Simulation summary

* the gas-phase oxidative addition Ru(Me-amd)2(CO) + CH3CH2I → Ru(Me-amd)2(C2H5)I(CO), Me-amd: N,N'-dimethylacetamidinate: ωB97X-D3(BJ) (remark: the path may end in a higher isomer of the product) Hirshfeld (stockholder) charge of ruthenium in the product 0.47 e
* SiH3CH3 adsorbed on silicon-terminated IrSi(011) (lattice axes b < a < c) with a precoverage of 7.6 Si per nm², simulation cell of 1.57 nm² in the surface plane: RPBE//rev-vdW-DF2 (remark: the same calculation in rev-vdW-DF2 missed its lab check on clean surfaces) Ead (negative = bound) 0.20 eV
* β-Si3N4(0001) surface terminated with 6.0 NH2 and 6.0 NH per nm², band of the symmetric N-H stretch of weakly hydrogen-bonded NH2 bonded to Hf and Si (one mode per cell) at the reacting site after the step N-H* + Hf(NMe2)4 → N-Hf(NMe2)3* + HNMe2, lateral cell size 1.5 nm²: rev-vdW-DF2 (remark: not checked against measurements; the product may have lower forms) IR intensity per cell from the dynamic dipole normal to the surface 0.0 km/mol
* hexagonal C1 Si1 (P63mc), Cl_C at the C core of the basal-plane 90° Shockley partial dislocation, 4H polytype, Burgers vector 1/3⟨1-100⟩, line along ⟨11-20⟩, glide plane (0001), core structure: glide set, with the double-period reconstruction, one defect per 12.3 Å of line: HSE06 on r²SCAN geometries (remark: the same calculation in r2SCAN missed its lab check in Si) defect–dislocation interaction energy at EF = Eg/2 above the VBM, attraction counted as positive, charge +1 at the core and +3 in bulk 2.64 eV, Eb to the dislocation (q = +2, Eb > 0 attractive) 2.73 eV, Eb to the dislocation (q = +1, Eb > 0 attractive) 3.57 eV, Eb to the dislocation (q = 0, Eb > 0 attractive) 3.73 eV, Eb to the dislocation (q = -1, Eb > 0 attractive) 4.12 eV
* monoclinic Ga2O3, P_{O} defect, O site in a shell of 3 Ga, mean radius 1.91 Å, charge states +1 and 0 with net moments of 0 μB and 1 μB respectively, the +1 state being metastable: HISS (remark: a lower electronic state was found; one charge is never the lowest (negative U); one vibration describes it poorly; from an extrapolated curve; such values missed their lab check) SHR in charge state 0, from the geometry of charge state +1 59
* amorphous indium gallium oxide with an atomic In:Ga ratio of 1:2, In atom (neighbours O at 2.03, 2.19, 2.32, 2.34 and 2.37 Å; nearest metal Ga at 3.19 Å; 1.83 Å from the defect) at an O vacancy (charge +1; the missing O was bonded to 1 In and 2 Ga; nearest metals Ga at 1.6 Å, In at 1.8 Å, Ga at 2.6 Å, Ga at 3.3 Å and In at 3.4 Å): LAK on r²SCAN geometries (remark: not checked against measurements; a learned potential made the glass; the isotropic part lacks core polarization; this form is never the stable one in HSE06) ¹¹⁵In isotropic hyperfine coupling constant 1050 MHz, principal value of A(¹¹⁵In) with the smallest magnitude 990 MHz, ¹¹⁵In HFCC (intermediate-magnitude principal component) 996 MHz, largest-magnitude principal value of the ¹¹⁵In hyperfine tensor 1163 MHz
* transition state of the gas-phase abstraction Si(CH3)3(N(CH3)2) + CF3 → Si(CH2)(CH3)2(N(CH3)2) + CHF3, doublet PES: ωB97X-D3(BJ) imaginary frequency ν‡ (absolute value) 1766 1/cm, q_Hirshfeld (first reactant fragment) 0.05 e, spin density summed over the first reactant's atoms 0.50
* F⁻ attack on a Ti(OH)3-OTi(OH)3 cluster representing TiO2 with Ti–O bond rupture in aqueous medium, 1 further explicit water, [etchant] = 1 M, path with the metal binding the incoming group first: PBE0-D3(BJ)/SMD//B3LYP-D4 (remark: this method missed its lab check; includes the metal's uptake of water; the metal may hold too few waters; with so few waters the separated reactants lie too high, so the etchant seems too reactive; forms with a further bridge, which can be much lower, were left out) Gibbs energy change ΔG for forming the prereaction complex from the separated reactants at 25 °C -36.6 kJ mol⁻¹, G(TS1) − G(separated reactants) for Ti–F formation at 25 °C -12.7 kJ mol⁻¹, ΔG(separated reactants → intermediate) at 25 °C, with the bond still intact and a new ligand other than water on the metal -55.3 kJ mol⁻¹, G_rel(TS2) at 25 °C (Ti–O bond rupture, isolated reactants = 0) -8.8 kJ mol⁻¹, Gibbs free energy change from the separated reactants to the product complex at 25 °C -26.2 kJ mol⁻¹